{"compound": "Pca2₁ HfO₂ with 6.25% Gd on cation sites, compensated by vacancies on 1.56% of O sites", "system": "(001) layer biaxially strained by +1%, one Hf₃₀Gd₂O₆₃ quasirandom cell, no configurational averaging", "method": "r2SCAN+rVV10", "Z*(Gd), mean [e]": 4.01, "Z*(Hf), mean [e]": 5.17, "Z*(O), mean [e]": -2.59}